According to r²SCAN, TbNiGe (space group Pnma) has a shear modulus of 61.5 GPa, a Young modulus of 156 GPa, a Poisson ratio (ν) of 0.27, a ρ_calc of 9.08 g/cm³, a bulk modulus B of 110 GPa and a universal anisotropy index A^U of 0.25.

At the r²SCAN level, CaLaAuSn (space group F-43m) shows a shear modulus of 24.2 GPa, a Young modulus of 63.5 GPa, a Poisson ratio (ν) of 0.31, a ρ_calc of 7.38 g/cm³, a bulk modulus B of 55.7 GPa and a universal anisotropy index A^U of 0.08.

According to r²SCAN, Ca8Au2Al (space group C2/m) has a bandwidth of hyperbolic dispersion of 0.00 eV and an interband ε2 averaged over 800–2500 nm of 40.

At the r²SCAN level, La8Ag2Sn (space group C2/m) shows a C44 of 16.6 GPa, a C55 of 10.5 GPa, a C66 of 22.5 GPa, a C15 of -3.6 GPa, a C25 of -2.2 GPa and a C35 of -0.9 GPa.

According to HSE, C10H14CuIS2 (space group C2/m) has a calculated smallest direct band-gap energy Eg,dir of 3.29 eV, a calculated Eg^SOC of 3.17 eV and a calculated lowest direct bandgap including spin-orbit interaction of 3.21 eV.

According to r²SCAN, LaPdHg (space group P-62m) has a real part of the dielectric constant at a wavelength of 633 nm of -5.8 and an imaginary part of the dielectric function at 633 nm of 16.

At the r²SCAN level, CaNi2Zn10 (space group Fmmm) shows a reflectivity (450 nm) of 66 %, a reflectivity (550 nm) of 66 %, a reflectivity (633 nm) of 66 % and a reflectivity (650 nm) of 66 %.

At the r²SCAN level, TiCo4Al (space group F-43m) shows a Ti 3d electron count per atom (filled states) of 2.9, an EF-referenced center of mass of the occupied Ti 3d partial DOS of -2.40 eV, a Co 3d electron count per atom (filled states) of 7.8, an EF-referenced center of mass of the occupied Co 3d partial DOS of -2.85 eV, an Al 3p electron count per atom (filled states) of 2.7 and an EF-referenced center of mass of the occupied Al 3p partial DOS of -3.95 eV.

At the r²SCAN level, La2YIr4Ge3 (space group P-4m2) shows an interband ε2 averaged over 800–2500 nm of 23.

According to r²SCAN, La4FeAl (space group P-1) has an E_f of -0.05 eV atom⁻¹.

At the r²SCAN level, FrTl5F6 (space group C2/m) shows a hull distance of 48 meV/atom, a ρ_calc of 8.09 g/cm³ and a formation energy with SOC of -1.909 eV atom⁻¹.

At the r²SCAN level, MgNiIn4 (space group Cmcm) shows an E_f of -0.11 eV atom⁻¹.

According to r2SCAN+rVV10, AmBr2 (space group Pnma) has a nearest-neighbour bond length d(Am–Br) of 3.02 Å.

According to r2SCAN+U, MnP3O9 (space group P212121) has a mean Bader effective charge QB of Mn of 2.01 e, a mean Bader effective charge QB of P of 3.89 e and a mean Bader effective charge QB of O of -1.52 e.

At the r2SCAN shifted to the HSE06 gap level, Ba2SnIr3O12 (space group C2) shows a zero-frequency electronic refractive index of 3.34, a high-frequency relative permittivity of 11.2, a RI at 589 nm of 2.20, a long-wavelength Δn of 1.032, a birefringence (λ = 589 nm) of 0.348 and a photon energy at which the direct absorption coefficient reaches 1 μm⁻¹ of 1.12 eV.

At the r2SCAN+rVV10 level, Bi2InSe4Cl (space group C2/m) shows an energy separation ΔE to the next valence band of 0.00 eV.